DFT results

According to r²SCAN+rVV10, amorphous Si oxynitride with 28% N (remark: a learned potential made the glass) has a density ρ of 2.543 g cm⁻³, a modulus of elasticity in tension of 118 GPa, an average cation coordination of 3.98, a bond length (mean) of 1.664 Å and a formation energy of -2.32 eV per atom. According to r²SCAN+rVV10, amorphous SiC (atomic ratio Si:C = 22:78, 2.714 g/cm3) (remark: a learned potential made the glass) has a modulus of elasticity in tension of 290 GPa, a bond length (mean) of 1.694 Å, a formation energy of 0.549 eV per atom and a hydrostatic pressure of 0.20 GPa. According to r²SCAN+rVV10, amorphous SiC (atomic ratio Si:C = 35:65, 2.462 g/cm3) (remark: a learned potential made the glass) has a bond length (mean) of 1.810 Å, a formation energy of 0.492 eV per atom and a hydrostatic pressure of -4.2 GPa. At the r2SCAN level, amorphous Si-Al-O-N (cation ratio Si:Al = 93:7, N/(N+O) = 0.35) (remark: a learned potential made the glass) shows a static relative permittivity εr of 5.51.